DFT results

At the HSE06 without dispersion (on r²SCAN+D4's structures) level, Hg2OCl2 (space group P-1) (scheme: MBD-FI, parts: layers) shows a HSE06 exfoliation energy without dispersion correction of 1.6 meV/Å^2.
At the a search for hops corrected in HSE06 (with a learned potential, which alone relaxed some or all structures) level, quadruple perovskite strontium copper titanate (ion: O, by: vacancy, directions: 3) (remark: here with no correction for the supercell's size) shows an O vacancy migration barrier for 3D diffusion (HSE06) of 0.63 eV.
At the r2SCAN level, Zr3Sc3Bi2N4 (space group Pnnm) shows a B_0 of 145 GPa.
According to r²SCAN+U, V7Ti16BeO40 (space group P1) has a calculated E_g of 0.60 eV.
At the r2SCAN level, Mn2AlSi2 (space group C2/m) shows a cell volume per atom of 14.4 Å³/atom.
According to r2SCAN, Al2Ac(114) (space group I41/amd) has a surface energy per unit area of 1.14 J/m2.
At the r2SCAN level, the (101) surface of NaCuSnTe2 (space group Pnma) shows a surface energy per unit area of 0.16 J/m2.
According to r2SCAN, LaZn3Al2 (space group Cmmm) has a ρ_calc of 5.80 g/cm³, an energy above the convex hull of competing phases of 65 meV/atom, an atomisation energy per atom of 2.96 eV/atom and a total density of states (TDOS) at E_F of 0.38 per eV per atom.
At the r2SCAN level, InZn7Mg6Te7Se7(010) (space group P1) shows a surface energy per unit area of 0.46 J/m2.
At the r²SCAN+rVV10 level, Bi2Ca4O (space group I4/mmm) shows a formation energy per atom of -1.76 eV/atom.
According to HSE06, AlZnNd3O7 (space group P63) (remark: 4f levels left out) has a calculated direct band gap of 4.99 eV.
At the r2SCAN level, Na4Sb2O5 (space group P-1) shows a cell volume per atom of 15.2 Å³/atom.
At the HSE06 level, NbSbO5 (space group Cc) shows a net spin moment of 0.00 μB per atom.
At the r2SCAN level, PtRhNi2 (space group P4/mmm) shows a ρ_calc of 13.49 g/cm³, an energy above the convex hull of competing phases of 25 meV/atom, an atomisation energy per atom of 5.16 eV/atom and a total density of states (TDOS) at E_F of 1.18 per eV per atom.
According to r²SCAN+U, FeMn2NaO6 (space group P63/mcm) (remark: the magnetic order is undecided) has a largest atomic magnetic moment of 3.93 μ_B, a μ_0M_s of 0.00 T and a magnetic energy difference ΔE = E_other − E_FM (lowest-energy other order) of -43 meV per magnetic atom.
At the HSE06 level, Cs7SbTe2 (space group Immm) shows a calculated E_g of 0.99 eV.
According to r2SCAN, TlNaF4 (space group P63mc) has a calculated E_g of 3.20 eV.
At the r2SCAN level, neutral v_N in GaInN2 (space group I-42d) (N-rich conditions) shows a defect formation energy of 1.51 eV.
According to r2SCAN, Bi8La6O21 (space group C2/m) has a modulus of rigidity of 19 GPa and a Young's modulus of elasticity of 47 GPa.
At the r²SCAN+rVV10 level, CaU2O2Cl10 (space group P-1) shows a cell volume per atom of 26.3 Å³/atom.
According to r2SCAN, Ru3Al2 (space group I4/mmm) has a formation energy per atom of -0.53 eV/atom.
According to r2SCAN, Ni5GeSb (space group Cmcm) has a modulus of rigidity of 33 GPa and a Young's modulus of elasticity of 84 GPa.
At the r2SCAN level, InLaN2 (space group R-3m) shows a calculated E_g of 1.40 eV.
According to r²SCAN+rVV10, VTi2O6 (space group C2/m) has a net spin moment of 0.00 μB per atom.